First-principles data

compound & symmetry & theory & result & observed \\
\hline
Ni5O8 (nickel oxide) & R-3m & r2SCAN+U & density 5.25 g/cm³; energy above competing phases 59 meV/atom & - \\
hillite (Ca2Zn(PO4)2·2H2O) & - & r2SCAN+rVV10 & density 3.38 g/cm³; energy above competing phases -10 meV/atom; cohesive energy 5.00 eV/atom & - \\
intermetallic MnGaAl3 & R-3m & r2SCAN & density 3.86 g/cm³; energy above competing phases 127 meV/atom; cohesive energy 3.42 eV/atom; states at Fermi level 0.26 per eV per atom & - \\
Na2CuF4 (sodium copper fluoride) & P2_1/c & r2SCAN+U & density 3.68 g/cm³; energy above competing phases -18 meV/atom & - \\
MgAl2GeN4 & Pmn2_1 & r2SCAN & density 3.89 g/cm³; energy above competing phases 5 meV/atom; cohesive energy 5.17 eV/atom & - \\
intermetallic TiRu3Be8 & P3m1 & r2SCAN & density 6.06 g/cm³; energy above competing phases 43 meV/atom; cohesive energy 4.96 eV/atom; states at Fermi level 0.39 per eV per atom & - \\
Ba4Ti11O26 (barium titanium oxide) & P1 & r2SCAN+U & density 4.62 g/cm³; energy above competing phases 24 meV/atom & - \\
SrSc2O (strontium scandium oxide) & R-3m & r2SCAN & density 3.74 g/cm³; energy above competing phases 338 meV/atom; cohesive energy 4.44 eV/atom; states at Fermi level 0.42 per eV per atom & - \\
Ca3AlN3 & P21/c & r2SCAN & density 3.09 g/cm³; energy above competing phases -8 meV/atom; cohesive energy 4.67 eV/atom & density = 2.993 g/cm³ (monoclinic, single crystal, calculated from X-ray cell) \\
intermetallic Zr3V4Fe2 & P-1 & r2SCAN & density 6.79 g/cm³; energy above competing phases 1 meV/atom; cohesive energy 5.08 eV/atom; states at Fermi level 0.79 per eV per atom & - \\
intermetallic Pd3Au2Bi & P-3m1 & r2SCAN & density 14.58 g/cm³; energy above competing phases 20 meV/atom; cohesive energy 3.74 eV/atom; states at Fermi level 0.40 per eV per atom & - \\
Rb2AsS3 & P2_1/c & r2SCAN & density 2.64 g/cm³; energy above competing phases 70 meV/atom; cohesive energy 3.10 eV/atom & - \\
MgSiO3 perovskite & - & r2SCAN & density 4.10 g/cm³; energy above competing phases 201 meV/atom; cohesive energy 5.85 eV/atom & density = 4.11 g/cm³ (perovskite, 298 K) \\
intermetallic HfAu & P4/nmm & optB86b-vdW & density 16.30 g/cm³; energy above competing phases -21 meV/atom; states at Fermi level 0.50 per eV per atom & - \\
Ba8Y4CuMo3O24 & I4/m & HSE06 & density 6.15 g/cm³; energy above competing phases 30 meV/atom & - \\
C6H14N4 & C2/c & r2SCAN+rVV10 & density 1.21 g/cm³; energy above competing phases 200 meV/atom; cohesive energy 4.16 eV/atom & - \\
Sr5Cu2O8 (strontium copper oxide) & I4/mmm & r2SCAN & density 5.43 g/cm³; energy above competing phases 36 meV/atom; cohesive energy 4.90 eV/atom & - \\
PbZrO4 (lead zirconium oxide) & P2/c & r2SCAN & density 7.64 g/cm³; energy above competing phases 35 meV/atom; cohesive energy 5.63 eV/atom & - \\
BaTe3 & P-421m & r2SCAN+rVV10 & density 6.16 g/cm³; energy above competing phases -10 meV/atom; cohesive energy 3.52 eV/atom & - \\
chalcopyrite CdGeP2 & I-42d & r2SCAN & density 4.57 g/cm³; energy above competing phases -18 meV/atom; cohesive energy 3.10 eV/atom & density = 4.48 g/cm³ (chalcopyrite) \\
Mn2FeTaO6 (manganese iron tantalum oxide) & R3 & r2SCAN+U & density 6.49 g/cm³; energy above competing phases 7 meV/atom & - \\
La2NiCu3 & Pmm2 & r2SCAN & density 7.21 g/cm³; energy above competing phases 6 meV/atom; cohesive energy 4.24 eV/atom; states at Fermi level 0.75 per eV per atom & - \\
MnNi6As (manganese nickel arsenide) & Fm-3m & r2SCAN & density 8.93 g/cm³; energy above competing phases 53 meV/atom; cohesive energy 4.38 eV/atom; states at Fermi level 0.55 per eV per atom & - \\
barite-type CaSO4 & - & r2SCAN & density 3.20 g/cm³; energy above competing phases 44 meV/atom; cohesive energy 5.08 eV/atom & CaSO4 (Cmcm): cohesive energy = 2887.8 kJ/mol (298 K, standard enthalpy of atomisation); CaSO4 (anhydrite, Cmcm): density = 2.98 g/cm³ (from specific gravity) \\